amorphous Ga-Zn mixed oxide with a molar Ga-to-Zn ratio of 2:1, Ga atom (bonded to 4 O; 3.70 Å from the defect) at an O vacancy (charge 0; the missing O was bonded to 2 Ga and 1 Zn; nearest metals Ga at 1.4 Å, Zn at 1.7 Å, Ga at 1.8 Å, Zn at 3.3 Å and Ga at 3.5 Å)
functional: DFT-r2SCAN
remark: not checked against measurements; a learned potential made the glass; with the core hole its sign may differ
initial-state Ga 1s binding energy relative to the average for gallium in the defect-free film: -0.10 eV
Ga 1s binding energy shift in the initial-state approximation, relative to the same atom without the defect: 0.09 eV

amorphous Ga-Zn oxide (Ga:Zn = 5:1), Ga atom (bonded to 4 O; 3.36 Å from the defect) at interstitial H (charge -1; as a hydroxyl; nearest metals Ga at 2.2 Å, Zn at 2.5 Å, Ga at 2.5 Å, Ga at 2.7 Å and Ga at 3.1 Å)
functional: DFT-r2SCAN
remark: not checked against measurements; a learned potential made the glass; metals trap two of the electrons; includes a lasting rearrangement of the glass; without the cell's charged background, about 0.2 eV higher per unit of positive charge; with the core hole its sign may differ
initial-state Ga 1s binding energy relative to the average for gallium in the defect-free film: -0.17 eV
Ga 1s binding energy shift in the initial-state approximation, relative to the same atom without the defect: -0.14 eV

non-crystalline In–Ga–Zn oxide with [In]:[Ga]:[Zn] = 2:3:1, Ga atom (bonded to 4 O; to 5 O without the defect; 2.35 Å from the defect) at an O vacancy holding two H (charge +2; as one H on metal and a hydroxyl; the missing O was bonded to 2 In and 2 Ga; nearest metals Ga at 1.9 Å, Ga at 2.4 Å, In at 2.5 Å, In at 3.0 Å and In at 3.4 Å)
functional: DFT-r2SCAN
remark: not checked against measurements; a learned potential made the glass; without the cell's charged background, about 0.2 eV higher per unit of positive charge; with the core hole its sign may differ
initial-state Ga 1s binding energy relative to the average for gallium in the defect-free film: 0.50 eV
Ga 1s binding energy shift in the initial-state approximation, relative to the same atom without the defect: 0.10 eV

non-crystalline In–Ga–Zn oxide with [In]:[Ga]:[Zn] = 1:3:2, Ga atom (bonded to 4 O; 3.42 Å from the defect) at interstitial H (charge -1; as a hydroxyl; nearest metals Ga at 2.4 Å, Ga at 2.7 Å, Ga at 2.7 Å, Zn at 2.7 Å and Zn at 2.7 Å)
functional: DFT-r2SCAN
remark: not checked against measurements; a learned potential made the glass; metals trap two of the electrons, and in HSE06 such forms are almost never as stable as charge +1; includes a lasting rearrangement of the glass; without the cell's charged background, about 0.2 eV higher per unit of positive charge; with the core hole its sign may differ
initial-state Ga 1s binding energy relative to the average for gallium in the defect-free film: 0.25 eV
Ga 1s binding energy shift in the initial-state approximation, relative to the same atom without the defect: -0.30 eV

amorphous In-Ga oxide (In:Ga = 1:5), Ga atom (bonded to 4 O; 2.31 Å from the defect) at interstitial H (charge -1; as a hydroxyl; nearest metals Ga at 2.2 Å, Ga at 2.3 Å, In at 2.7 Å, Ga at 3.3 Å and Ga at 3.6 Å)
functional: DFT-r2SCAN
remark: not checked against measurements; a learned potential made the glass; the structure isn't a minimum in HSE06; it may ionize in a larger cell; metals trap two of the electrons, and in HSE06 such forms are almost never as stable as charge +1; without the cell's charged background, about 0.2 eV higher per unit of positive charge; with the core hole its sign may differ
initial-state Ga 1s binding energy relative to the average for gallium in the defect-free film: 0.03 eV
Ga 1s binding energy shift in the initial-state approximation, relative to the same atom without the defect: 0.01 eV

amorphous Ga-Zn mixed oxide with a molar Ga-to-Zn ratio of 1:1, Ga atom (bonded to 4 O; 3.05 Å from the defect) at an O vacancy (charge +2; the missing O was bonded to 2 Ga and 1 Zn; nearest metals Ga at 3.0 Å, Zn at 3.0 Å, Ga at 3.0 Å, Ga at 3.0 Å and Ga at 3.7 Å)
functional: DFT-r2SCAN
remark: not checked against measurements; a learned potential made the glass; includes a lasting rearrangement of the glass; without the cell's charged background, about 0.2 eV higher per unit of positive charge; with the core hole its sign may differ
initial-state Ga 1s binding energy relative to the average for gallium in the defect-free film: 0.33 eV
Ga 1s binding energy shift in the initial-state approximation, relative to the same atom without the defect: 0.27 eV

non-crystalline In–Ga–Zn oxide with [In]:[Ga]:[Zn] = 1:4:1, Ga atom (neighbours O at 1.87, 1.87, 1.91 and 2.01 Å; H at 1.80 Å; nearest metal In at 2.95 Å; 1.8 Å from the defect) at interstitial H (charge -1; as H on metal; nearest metals Ga at 1.8 Å, In at 1.9 Å, Ga at 2.8 Å, Ga at 3.0 Å and Zn at 3.2 Å)
functional: DFT-r2SCAN
remark: not checked against measurements; a learned potential made the glass; usually not the lowest form at this charge; without the cell's charged background, about 0.2 eV higher per unit of positive charge; with the core hole its sign may differ
initial-state Ga 1s binding energy relative to the average for gallium in the defect-free film: 0.00 eV
Ga 1s binding energy shift in the initial-state approximation, relative to the same atom without the defect: -0.24 eV

amorphous Ga-Zn mixed oxide with a molar Ga-to-Zn ratio of 1:5, Ga atom (bonded to 4 O; 3.32 Å from the defect) at an O vacancy holding one H (charge -1; as H on metal; the missing O was bonded to 2 Ga and 1 Zn; nearest metals Ga at 1.6 Å, Zn at 2.0 Å, Ga at 2.9 Å, Zn at 3.0 Å and Zn at 3.3 Å)
functional: DFT-r2SCAN
remark: not checked against measurements; a learned potential made the glass; metals trap two of the electrons, and in HSE06 such forms are almost never as stable as charge +1; without the cell's charged background, about 0.2 eV higher per unit of positive charge; with the core hole its sign may differ
initial-state Ga 1s binding energy relative to the average for gallium in the defect-free film: 0.14 eV
Ga 1s binding energy shift in the initial-state approximation, relative to the same atom without the defect: 0.11 eV

non-crystalline In–Ga–Zn oxide with [In]:[Ga]:[Zn] = 1:3:6, Ga atom (bonded to 4 O; 3.93 Å from the defect) at an O vacancy holding one H (charge +1; as H on metal; the missing O was bonded to 1 Ga and 3 Zn; nearest metals Zn at 1.6 Å, Ga at 2.3 Å, Zn at 2.5 Å, Ga at 3.0 Å and Zn at 3.2 Å)
functional: DFT-r2SCAN
remark: not checked against measurements; a learned potential made the glass; without the cell's charged background, about 0.2 eV higher per unit of positive charge; with the core hole its sign may differ
initial-state Ga 1s binding energy relative to the average for gallium in the defect-free film: -0.25 eV
Ga 1s binding energy shift in the initial-state approximation, relative to the same atom without the defect: -0.16 eV

amorphous In-Ga mixed oxide with a molar In-to-Ga ratio of 1:2, Ga atom (bonded to 5 O; 3.92 Å from the defect) (the lower in shift of 2 such) at an O vacancy holding one H (charge +1; as H on metal; the missing O was bonded to 3 In and 1 Ga; nearest metals Ga at 1.9 Å, In at 2.1 Å, In at 2.3 Å, In at 2.7 Å and In at 3.6 Å)
functional: DFT-r2SCAN
remark: not checked against measurements; a learned potential made the glass; without the cell's charged background, about 0.2 eV higher per unit of positive charge; with the core hole its sign may differ
initial-state Ga 1s binding energy relative to the average for gallium in the defect-free film: -0.18 eV
Ga 1s binding energy shift in the initial-state approximation, relative to the same atom without the defect: 0.02 eV

amorphous In-Ga oxide (In:Ga = 1:1), Ga atom (bonded to 4 O; 3.64 Å from the defect) at interstitial H (charge -1; as H on metal; nearest metals Ga at 1.7 Å, In at 1.8 Å, Ga at 2.7 Å, In at 3.1 Å and Ga at 3.3 Å)
functional: DFT-r2SCAN
remark: not checked against measurements; a learned potential made the glass; usually not the lowest form at this charge; includes a lasting rearrangement of the glass; without the cell's charged background, about 0.2 eV higher per unit of positive charge; with the core hole its sign may differ
initial-state Ga 1s binding energy relative to the average for gallium in the defect-free film: 0.24 eV
Ga 1s binding energy shift in the initial-state approximation, relative to the same atom without the defect: 0.14 eV

amorphous In-Ga mixed oxide with a molar In-to-Ga ratio of 2:1, Ga atom (bonded to 4 O; 3.21 Å from the defect) at an O vacancy (charge 0; the missing O was bonded to 1 In and 2 Ga; nearest metals In at 1.5 Å, Ga at 1.9 Å, In at 3.2 Å, Ga at 3.2 Å and Ga at 3.4 Å)
functional: DFT-r2SCAN
remark: not checked against measurements; a learned potential made the glass; includes a lasting rearrangement of the glass; with the core hole its sign may differ
initial-state Ga 1s binding energy relative to the average for gallium in the defect-free film: 0.08 eV
Ga 1s binding energy shift in the initial-state approximation, relative to the same atom without the defect: 0.19 eV

amorphous form of Ga2O3, Ga atom (bonded to 5 O; 3.41 Å from the defect) at interstitial H (charge -1; as a hydroxyl; nearest metals Ga at 2.5 Å, Ga at 2.6 Å, Ga at 2.9 Å, Ga at 3.2 Å and Ga at 3.2 Å)
functional: DFT-r2SCAN
remark: not checked against measurements; a learned potential made the glass; it may ionize in a larger cell; metals trap two of the electrons; without the cell's charged background, about 0.2 eV higher per unit of positive charge; with the core hole its sign may differ
initial-state Ga 1s binding energy relative to the average for gallium in the defect-free film: 0.02 eV
Ga 1s binding energy shift in the initial-state approximation, relative to the same atom without the defect: 0.00 eV

amorphous Ga-Zn mixed oxide with a molar Ga-to-Zn ratio of 1:2, Ga atom (bonded to 4 O; 3.36 Å from the defect) at interstitial H (charge +1; as a hydroxyl; nearest metals Zn at 2.4 Å, Zn at 2.5 Å, Ga at 2.6 Å, Zn at 2.7 Å and Ga at 3.4 Å)
functional: DFT-r2SCAN
remark: not checked against measurements; a learned potential made the glass; includes a lasting rearrangement of the glass; without the cell's charged background, about 0.2 eV higher per unit of positive charge; with the core hole its sign may differ
initial-state Ga 1s binding energy relative to the average for gallium in the defect-free film: -0.06 eV
Ga 1s binding energy shift in the initial-state approximation, relative to the same atom without the defect: 0.13 eV

non-crystalline In–Ga–Zn oxide with [In]:[Ga]:[Zn] = 3:1:1, Ga atom (bonded to 4 O; 3.20 Å from the defect) at interstitial H (charge -1; as H on metal; nearest metals In at 1.8 Å, In at 2.3 Å, In at 2.7 Å, In at 3.0 Å and Ga at 3.2 Å)
functional: DFT-r2SCAN
remark: not checked against measurements; a learned potential made the glass; usually not the lowest form at this charge; without the cell's charged background, about 0.2 eV higher per unit of positive charge; with the core hole its sign may differ
initial-state Ga 1s binding energy relative to the average for gallium in the defect-free film: 0.21 eV
Ga 1s binding energy shift in the initial-state approximation, relative to the same atom without the defect: 0.02 eV

non-crystalline In–Ga–Zn oxide with [In]:[Ga]:[Zn] = 5:1:3, Ga atom (bonded to 5 O; 3.05 Å from the defect) at interstitial H (charge -1; as a hydroxyl; nearest metals Zn at 2.5 Å, Zn at 2.8 Å, In at 2.8 Å, In at 2.8 Å and Zn at 2.8 Å)
functional: DFT-r2SCAN
remark: not checked against measurements; a learned potential made the glass; it may ionize in a larger cell; metals trap two of the electrons, and in HSE06 such forms are almost never as stable as charge +1; includes a lasting rearrangement of the glass; without the cell's charged background, about 0.2 eV higher per unit of positive charge; with the core hole its sign may differ
initial-state Ga 1s binding energy relative to the average for gallium in the defect-free film: 0.14 eV
Ga 1s binding energy shift in the initial-state approximation, relative to the same atom without the defect: -0.09 eV

non-crystalline In–Ga–Zn oxide with [In]:[Ga]:[Zn] = 2:1:2, Ga atom (bonded to 4 O; 3.62 Å from the defect) at an O vacancy with one H 2.2 Å away (charge -1; as H on metal; the missing O was bonded to 2 In and 1 Zn; the metals nearest to the vacant site are Zn at 1.7 Å, In at 2.0 Å, In at 2.4 Å, Zn at 2.9 Å and Ga at 3.5 Å)
functional: DFT-r2SCAN
remark: not checked against measurements; a learned potential made the glass; metals trap two of the electrons, and in HSE06 such forms are almost never as stable as charge +1; without the cell's charged background, about 0.2 eV higher per unit of positive charge; with the core hole its sign may differ
initial-state Ga 1s binding energy relative to the average for gallium in the defect-free film: -0.10 eV
Ga 1s binding energy shift in the initial-state approximation, relative to the same atom without the defect: -0.08 eV

non-crystalline In–Ga–Zn oxide with [In]:[Ga]:[Zn] = 3:2:1, Ga atom (bonded to 5 O; 2.38 Å from the defect) at interstitial H (charge -1; as a hydroxyl; nearest metals Zn at 2.4 Å, Ga at 2.4 Å, Ga at 2.5 Å, Ga at 2.7 Å and In at 2.9 Å)
functional: DFT-r2SCAN
remark: not checked against measurements; a learned potential made the glass; metals trap two of the electrons, and in HSE06 such forms are almost never as stable as charge +1; includes a lasting rearrangement of the glass; without the cell's charged background, about 0.2 eV higher per unit of positive charge; with the core hole its sign may differ
initial-state Ga 1s binding energy relative to the average for gallium in the defect-free film: -0.01 eV
Ga 1s binding energy shift in the initial-state approximation, relative to the same atom without the defect: 0.10 eV

non-crystalline In–Ga–Zn oxide with [In]:[Ga]:[Zn] = 1:1:4, Ga atom (neighbours O at 1.80, 1.81, 1.83 and 1.84 Å; nearest metal Zn at 2.99 Å), defect-free, quenched sample 5
functional: DFT-r2SCAN
remark: not checked against measurements; a learned potential made the glass
initial-state Ga 1s binding energy relative to the average for gallium in the defect-free film: -0.32 eV

non-crystalline In–Ga–Zn oxide with [In]:[Ga]:[Zn] = 1:2:1, Ga atom (with a share of the trapped electrons; neighbours O at 1.87, 1.88 and 1.88 Å; nearest metal Ga at 2.40 Å; 2.48 Å from the defect) at an O vacancy holding one H (charge -1; as H on metal; the missing O was bonded to 1 In and 2 Ga; nearest metals Ga at 1.7 Å, Ga at 2.1 Å, Ga at 2.5 Å, In at 3.2 Å and In at 3.4 Å)
functional: DFT-r2SCAN
remark: not checked against measurements; a learned potential made the glass; metals trap two of the electrons, and in HSE06 such forms are almost never as stable as charge +1; includes a lasting rearrangement of the glass; without the cell's charged background, about 0.2 eV higher per unit of positive charge; with the core hole its sign may differ
initial-state Ga 1s binding energy relative to the average for gallium in the defect-free film: -0.45 eV
Ga 1s binding energy shift in the initial-state approximation, relative to the same atom without the defect: -0.23 eV